DFT results

compound	space group	case	theory	remark	result	observed
K₂Na₂SeTe	P4mm, tetragonal	-	PET-OMat-S (machine-learned potential)	-	volume 32.8 Å³ per atom	-
lutetium orthotantalate	P2/c, monoclinic	-	HSE03	-	theoretical smallest direct gap 5.946 eV	-
MgTiRuIr	F-43m	+1% biaxial strain in the (111) plane	PET-MAD-S 1.6 (machine-learned potential)	-	energy relative to the unstrained cell 2.647 meV/atom; mean in-plane stress, positive in tension 2.898 GPa	-
V₂WSi₆	C222, orthorhombic	-	GGA-PBEsol	-	resistivity at 300 K 40.3 μΩ cm	-
Nb5MoSn2	P-4m2	-	HSE	-	theoretical band gap 0.00 eV	-
K₂CaMgAs₂	P4̄m2, tetragonal	-	GGA-PBEsol	doubtful	static permittivity 12.8	-
KNaHfF₆	P312, trigonal	-	MS1	-	energy of formation -3.44 eV per atom	-
CaMg₃Zn	I4mm, tetragonal	-	BEEF-vdW	-	theoretical band gap 0.00 eV	-
AuAlS2	P2/c	+0.75% uniaxial strain along [001]	GGA-PBEsol	without LO-TO splitting	top optical phonon 440 cm⁻¹	-
LaLiBi2	P4/nmm	-	r²SCAN	doubtful	density of states within about 0.2 eV of the Fermi level 0.247 states/eV per atom	-
NiAl	Pmmn	-	MS-PBEl	doubtful: it includes the strain energy of another functional's geometry	energy of formation -0.62 eV per atom	NiAl (Pm-3m): formation enthalpy = -118.4 kJ/mol
AlCo₂Ni	P4/mmm, tetragonal	-	LDA	-	density of states within about 0.2 eV of the Fermi level 1.256 states/eV per atom; mean Fermi velocity 1.898 10⁵ m/s; spin polarisation near the Fermi level -69.31 %; largest spin moment on one atom 1.274 μB	-
RbPSe₃	Immm, orthorhombic	-	HSE	-	lattice constant a 7.436 Å; lattice constant b 9.148 Å; lattice constant c 9.840 Å; density 3.506 g/cm³; mean distance to the nearest neighbour 2.482 Å; mean distance from P to its 4 nearest neighbours 2.213 Å	-
ordered Ga₂Te₁.₅Se₁.₅	P1, triclinic	under 8 GPa	HISS	-	theoretical band gap 1.90 eV	-
Cu2MoBr6	R-3	-2.4% biaxial strain in the (0001) plane	r2SCAN+D3(BJ)	-	lattice constant a 6.410 Å; lattice constant c 18.77 Å; density 5.242 g/cm³; mean distance to the nearest neighbour 2.348 Å; shortest distance from Mo to its first shell of neighbours 2.558 Å; longest distance from Mo to its first shell of neighbours 2.558 Å	-
RhGe₂	Fm3̄m, cubic	-	HSE	-	bulk modulus 144 GPa	-
Cd₂HgZnS₄	Amm2, orthorhombic	-	GGA-PBEsol	-	bulk modulus 64 GPa	-
Na₂InNbO₄	I4̄2m, tetragonal	-	LDA	-	theoretical smallest direct gap 2.881 eV	-
KAgPbF₆	P312, trigonal	-	HSE	-	mean electron mass 0.88 electron masses	-
Sc₃Co₂Ni	P4/mmm, tetragonal	-	r2SCAN+rVV10	-	net moment 0.14 μB per atom	-
ordered In₀.₂Ga₀.₈Sb	R3m, rhombohedral	under 1.5 GPa	HSE	-	theoretical smallest direct gap 0.583 eV	-
SrLaAu₂P₂	P3̄m1, trigonal	-	r²SCAN	-	density of states within about 0.2 eV of the Fermi level 0.344 states/eV per atom; Drude plasma energy (mean over directions) 2.523 eV; Drude plasma energy (in the basal plane) 2.992 eV; Drude plasma energy (along c) 1.096 eV; resistivity times mean free path, ρλ (mean over directions) 31.71 10⁻¹⁶ Ω m²; resistivity times mean free path, ρλ (in the basal plane) 23.12 10⁻¹⁶ Ω m²	-
Mn₃Co₄Ge₂	P3̄m1, trigonal	-	r²SCAN	-	volume 12.0 Å³ per atom	-
Zr2VN3	Amm2	-	SevenNet-0 (machine-learned potential)	-	energy of formation -1.15 eV per atom	-